Calculated properties

Compound, Symmetry, Theory, Remark, Energy of mixing from Zn and Mg in the P63/mmc structure [meV/atom]
Mg7Zn, "P-6m2, no. 187", LAK, doubtful: it includes the strain energy of another functional's geometry, -1.635
MgZn, "Pmma, no. 51", MACE-MPA-0 (machine-learned potential), doubtful: the cell and its end members may not have kept one structure, -79.87